Relaxed structures from a DFT study of the aqueous equilibrium [Co(H2O)6]²⁺ + C6H12NO4⁻ ⇌ [Co(C6H12NO4)(H2O)2]⁺ + 4 H2O; ligand, in any protonation state: bicinate

They can include metastable forms and fragments. Learned potentials proposed many of the starting structures.

A dissolved species (6 C, 1 Co, 16 H, 1 N and 6 O atoms, charge +1, quartet), relaxed in B3LYP-D4 in a continuum of water:
30
pbc="F F F"
Co 0.352 1.037 0.51
N -0.229 -0.792 -0.528
C -1.639 -1.031 -0.146
C -2.452 0.243 -0.258
O -1.802 1.236 0.562
C 0.691 -1.834 -0.019
C 2.116 -1.307 0.009
O 2.164 -0.073 0.762
C -0.068 -0.555 -1.98
C 0.429 0.846 -2.346
O 0.678 1.66 -1.389
O 0.569 1.12 -3.551
H -1.65 -1.379 0.896
H -2.097 -1.817 -0.773
H -2.506 0.605 -1.296
H -3.475 0.069 0.109
H 0.379 -2.091 1.003
H 0.64 -2.75 -0.634
H 2.793 -2.043 0.463
H 2.483 -1.07 -0.999
H 0.642 -1.277 -2.411
H -1.021 -0.717 -2.505
O 0.848 2.939 1.277
O 0.018 0.509 2.606
H -2.173 2.116 0.387
H 2.381 -0.259 1.689
H 1.141 2.979 2.201
H 1.493 3.46 0.771
H 0.225 -0.421 2.793
H -0.93 0.595 2.797

A dissolved species (6 C, 1 Co, 18 H, 1 N and 7 O atoms, charge +1, quartet), relaxed in B3LYP-D4 in a continuum of water:
33
pbc="F F F"
Co -0.128 0.501 -1.206
N 0.396 -0.55 0.699
C -0.302 -0.255 1.985
C -1.815 -0.321 2.007
O -2.389 0.81 1.323
C 1.828 -0.181 0.907
C 2.639 -0.065 -0.366
O 1.983 0.913 -1.194
C 0.257 -1.979 0.349
C 0.462 -2.3 -1.132
O 0.318 -1.341 -1.967
O 0.712 -3.476 -1.452
H -0.002 0.754 2.298
H 0.072 -0.957 2.753
H -2.127 -0.296 3.061
H -2.203 -1.252 1.562
H 1.841 0.797 1.407
H 2.311 -0.911 1.58
H 3.651 0.284 -0.111
H 2.729 -1.018 -0.907
H 0.933 -2.602 0.959
H -0.771 -2.303 0.572
O -0.59 2.352 -0.232
O -0.3 1.445 -3.111
O -2.227 0.106 -1.222
H -3.264 1.002 1.693
H 2.404 0.955 -2.067
H -1.186 2.135 0.514
H 0.169 2.816 0.155
H -0.7 2.33 -3.094
H 0.533 1.55 -3.598
H -2.528 0.384 -0.319
H -2.706 0.674 -1.846

A dissolved species (6 C, 1 Co, 14 H, 1 N and 5 O atoms, charge +1, quartet), relaxed in B3LYP-D4 in a continuum of water:
27
pbc="F F F"
Co -0.738 0.723 -0.879
N 0.196 -0.402 0.745
C 1.01 0.585 1.492
C 1.739 1.523 0.55
O 0.747 2.051 -0.359
C 1.008 -1.474 0.126
C 0.295 -2.055 -1.079
O -0.087 -0.939 -1.917
C -0.914 -0.914 1.565
C -2.174 -0.055 1.442
O -2.272 0.676 0.385
O -3.051 -0.13 2.313
H 0.326 1.172 2.12
H 1.734 0.084 2.157
H 2.196 2.347 1.116
H 2.52 1.011 -0.03
H 1.961 -1.038 -0.201
H 1.235 -2.274 0.85
H 0.968 -2.72 -1.639
H -0.611 -2.613 -0.797
H -0.628 -1.016 2.624
H -1.202 -1.916 1.212
O -1.648 1.674 -2.481
H -2.051 2.54 -2.303
H -0.598 -1.241 -2.685
H -1.114 1.795 -3.284
H 1.157 2.605 -1.043

A dissolved species (6 C, 1 Co, 16 H, 1 N and 6 O atoms, charge +1, quartet), relaxed in B3LYP-D4 in a continuum of water:
30
pbc="F F F"
Co -1.163 0.216 0.213
N 0.932 -0.212 -0.232
C 1.437 0.986 -0.941
C 0.457 1.432 -2.009
O -0.808 1.656 -1.354
C 1.581 -0.414 1.084
C 0.737 -1.31 1.969
O -0.564 -0.697 2.068
C 0.973 -1.428 -1.074
C -0.398 -2.03 -1.39
O -1.432 -1.444 -0.912
O -0.439 -3.055 -2.093
H 1.557 1.789 -0.201
H 2.422 0.794 -1.401
H 0.806 2.367 -2.472
H 0.333 0.672 -2.795
H 1.687 0.57 1.562
H 2.59 -0.849 0.971
H 0.635 -2.323 1.55
H 1.19 -1.385 2.969
H 1.468 -1.216 -2.033
H 1.573 -2.212 -0.589
O -1.071 2.012 1.44
O -3.255 0.424 0.421
H -1.513 1.79 -2.007
H -1.191 -1.293 2.507
H -0.506 1.887 2.22
H -0.675 2.753 0.954
H -3.581 0.912 1.194
H -3.78 -0.392 0.38

A dissolved species with 12 outer waters (6 C, 1 Co, 40 H, 1 N and 18 O atoms, charge +1, quartet), relaxed in B3LYP-D4 in a continuum of water:
66
pbc="F F F"
Co 0.77 0.033 0.14
N 2.698 -0.325 -0.825
C 3.184 1.02 -1.201
C 2.098 1.798 -1.922
O 0.926 1.827 -1.087
C 3.521 -0.973 0.222
C 2.745 -2.091 0.896
O 1.524 -1.542 1.405
C 2.5 -1.201 -1.996
C 1.059 -1.642 -2.224
O 0.164 -1.222 -1.405
O 0.824 -2.387 -3.193
H 3.461 1.547 -0.278
H 4.081 0.96 -1.843
H 2.444 2.825 -2.114
H 1.839 1.335 -2.886
H 3.782 -0.209 0.966
H 4.46 -1.372 -0.201
H 2.52 -2.906 0.188
H 3.345 -2.509 1.719
H 2.833 -0.701 -2.917
H 3.112 -2.111 -1.911
O 1.488 1.291 1.741
O -1.156 0.279 0.913
H 0.114 2.011 -1.656
H 0.871 -2.272 1.618
H 1.162 1.067 2.646
H 1.293 2.242 1.61
H -1.404 1.216 1.168
H -1.974 -0.155 0.559
O -2.01 -0.24 -2.878
H -1.358 -0.612 -2.244
H -1.89 -0.803 -3.681
O 0.497 0.704 4.232
H -0.123 -0.049 4.059
H 1.087 0.418 4.946
O -0.336 -3.338 1.978
H -0.805 -2.701 2.56
H -0.851 -3.321 1.132
O -1.743 2.773 1.633
H -1.661 2.787 2.617
H -0.957 3.273 1.32
O -1.298 2.792 4.361
H -0.643 2.057 4.433
H -2.041 2.525 4.924
O -4.572 -0.18 -2
H -3.659 -0.166 -2.387
H -4.86 0.745 -1.991
O -1.341 -2.046 -4.828
H -1.924 -2.82 -4.818
H -0.587 -2.282 -4.233
O 0.699 3.784 0.774
H 1.131 4.638 0.627
H 0.845 3.244 -0.038
O -3.438 -1.037 0.291
H -3.976 -0.704 -0.474
H -4.034 -1.071 1.054
O -1.147 2.306 -2.62
H -1.526 1.408 -2.804
H -1.84 2.785 -2.14
O -1.678 -3.07 -0.406
H -1.024 -2.482 -0.841
H -2.397 -2.45 -0.149
O -1.31 -1.1 3.316
H -1.309 -0.593 2.468
H -2.205 -1.007 3.676

A dissolved species with 12 outer waters (6 C, 1 Co, 42 H, 1 N and 19 O atoms, charge +1, quartet), relaxed in B3LYP-D4 in a continuum of water:
69
pbc="F F F"
Co 0.337 -0.204 -0.43
N 0.511 -1.694 1.225
C -0.524 -1.741 2.301
C -1.982 -1.797 1.854
O -2.524 -0.528 1.474
C 1.807 -1.327 1.86
C 2.892 -0.971 0.865
O 2.405 0.115 0.06
C 0.605 -3.011 0.559
C 1.096 -2.964 -0.884
O 0.936 -1.864 -1.515
O 1.566 -4.004 -1.386
H -0.388 -0.853 2.934
H -0.322 -2.622 2.937
H -2.571 -2.2 2.693
H -2.116 -2.48 1.003
H 1.622 -0.453 2.498
H 2.162 -2.15 2.506
H 3.793 -0.655 1.413
H 3.167 -1.816 0.217
H 1.233 -3.706 1.14
H -0.398 -3.458 0.497
O -0.597 1.158 0.876
O 0.621 1.261 -1.948
O -1.638 -0.608 -1.197
H -2.881 -0.054 2.279
H 2.902 0.191 -0.795
H -1.377 0.611 1.172
H -0.101 1.386 1.702
H -0.062 1.174 -2.662
H 1.508 1.141 -2.355
H -2.348 -0.396 -0.565
H -1.809 -0.122 -2.034
O -1.833 3.215 3.31
H -0.91 2.881 3.332
H -1.939 3.502 2.378
O 0.873 3.835 -0.805
H 0.002 3.97 -0.376
H 0.766 2.977 -1.271
O -1.656 3.654 0.495
H -2.429 3.681 -0.089
H -1.371 2.709 0.517
O 2.911 -4.1 -3.774
H 2.39 -4.098 -2.931
H 2.457 -4.733 -4.35
O -0.161 -0.872 -5.416
H 0.66 -1.141 -4.928
H -0.622 -1.701 -5.612
O -3.316 0.877 3.577
H -2.82 1.728 3.494
H -4.269 1.122 3.558
O -6.04 1.456 3.504
H -6.289 2.006 2.744
H -6.347 1.957 4.276
O 2.046 -1.472 -3.919
H 1.581 -1.635 -3.055
H 2.461 -2.347 -4.096
O -1.414 0.694 -3.61
H -1.031 0.115 -4.324
H -1.954 1.363 -4.058
O 2.546 2.725 1.131
H 1.98 3.204 0.477
H 2.576 1.81 0.777
O 3.23 0.504 -2.474
H 4.002 0.969 -2.827
H 3.016 -0.227 -3.107
O 0.748 2.112 3.041
H 1.144 1.494 3.673
H 1.487 2.408 2.443
